| Formula | Symmetry | Functional | Remark | Top optical phonon [cm-1] |
|---|---|---|---|---|
| CaCu4Sn | F-43m, cubic | MACE-MPA-0 (machine-learned potential) | without LO-TO splitting | 232 |
| HfScCoNi | Amm2, orthorhombic | PBEsol | without LO-TO splitting | 251 |
| MgPb2SnS4 | C2/m, monoclinic | r2SCAN | without LO-TO splitting | 252 |
| ordered MgSe0.5Te0.5 | P3m1, trigonal | r2SCAN | without LO-TO splitting | 295 |